Calculated properties

Formula; Symmetry; Case; Functional; Remark; Result
GaAl2N3; #156; uniaxial strain ∥ [0001]: +3%, transverse dimensions constant; DFT (PBE); doubtful; orientationally averaged effective hole mass (harmonic average) 0.532 m0
cesium lead iodide; #221; at a pressure of 2 GPa; PBE+D3(BJ); -; orientationally averaged effective hole mass (harmonic average) 0.079 m0
anatase hafnium oxide; #141; -; DFT (PBE); doubtful; orientationally averaged effective hole mass (harmonic average) 1.117 m0
Pb2HfZrO6; #99; +1% biaxial strain parallel to (100); DFT (PBE); doubtful; orientationally averaged effective hole mass (harmonic average) 0.606 m0
Al3PAs2; P3m1; -; DFT-LDA; -; "orientationally averaged effective hole mass (harmonic average) 0.270 m0; isotropic shear modulus μ (Hill approximation) 44.86 GPa; Young's modulus (Voigt–Reuss–Hill average) 113.1 GPa; stiffness matrix element C11 147.2 GPa; stiffness matrix element C12 49.22 GPa"
InAlN2; Cm; +3.6% uniaxial strain along [010]; DFT (PBE); -; "orientationally averaged effective hole mass (harmonic average) 0.402 m0; energy difference ΔE with respect to the unstrained lattice 10.50 meV atom⁻¹; uniaxial stress σ (positive in tension) 7.082 GPa"
TiSiC2; #160; -2% biaxial strain parallel to (0001); optB88-vdW; -; "orientationally averaged effective hole mass (harmonic average) 1.449 m0; energy difference ΔE with respect to the unstrained lattice 11.98 meV atom⁻¹; average of the two in-plane principal stresses (tension taken as positive) -8.276 GPa"
BaSrF4; #227; -; PBEsol+D3(BJ); doubtful; orientationally averaged effective hole mass (harmonic average) 4.107 m0
Hf2ZrTiO8; #25; at a pressure of 1.5 GPa; DFT (PBEsol); -; orientationally averaged effective hole mass (harmonic average) 1.601 m0
MgLaAlO4; #107; -; DFT (r2SCAN); -; orientationally averaged effective hole mass (harmonic average) 2.000 m0
aluminum nitride; -; uniaxial strain ∥ [0001]: +2%, transverse dimensions constant; GLLB-SC; -; orientationally averaged effective hole mass (harmonic average) 0.825 m0
Hf4S7Se; P3m1; -2.25% biaxial strain in the (0001) plane, other dimensions held; r2SCAN+rVV10; -; "orientationally averaged effective hole mass (harmonic average) 0.338 m0; energy difference ΔE with respect to the unstrained lattice 13.94 meV atom⁻¹; average of the two in-plane principal stresses (tension taken as positive) -4.431 GPa"
Ca2TiSnO6; #25; -; DFT (PBE); -; orientationally averaged effective hole mass (harmonic average) 1.671 m0
HgGaS2Cl; P2/m; -; DFT (PBE); -; orientationally averaged effective hole mass (harmonic average) 0.746 m0
KBiO2; #166; -; DFT (PBEsol); -; orientationally averaged effective hole mass (harmonic average) 2.506 m0
Ge2Si3; R3m; +1% biaxial strain in the (0001) plane; DFT (PBEsol); -; "orientationally averaged effective hole mass (harmonic average) 0.146 m0; energy difference ΔE with respect to the unstrained lattice 2.583 meV atom⁻¹; average of the two in-plane principal stresses (tension taken as positive) 1.966 GPa"
YSc2Al3N6; #12; -1% biaxial strain parallel to (001); DFT (PBEsol); -; "orientationally averaged effective hole mass (harmonic average) 0.453 m0; energy difference ΔE with respect to the unstrained lattice 3.393 meV atom⁻¹; average of the two in-plane principal stresses (tension taken as positive) -5.100 GPa"
tin dioxide; #56; -; DFT (r2SCAN); -; orientationally averaged effective hole mass (harmonic average) 1.344 m0
As2Te3; -; sheet, +1.2% biaxial strain in its plane; WC; -; orientationally averaged effective hole mass (harmonic average) 0.298 m0
InGaSe2; -; sheet, on the lattice of InGaS2; DFT (PBEsol); -; orientationally averaged effective hole mass (harmonic average) 0.267 m0
indium oxide; #164; -; DFT (PBE); doubtful; orientationally averaged effective hole mass (harmonic average) 1.395 m0
Ge8S2Se5Te; #6; under uniaxial strain of -1% in the [100] direction; DFT-LDA; -; orientationally averaged effective hole mass (harmonic average) 0.434 m0
WMoO6; #123; -; DFT (PBE); doubtful: the gap is so narrow that the bands may be inverted; orientationally averaged effective hole mass (harmonic average) 1.908 m0
KBiSn2O6; #123; -; DFT (r2SCAN); doubtful; orientationally averaged effective hole mass (harmonic average) 1.626 m0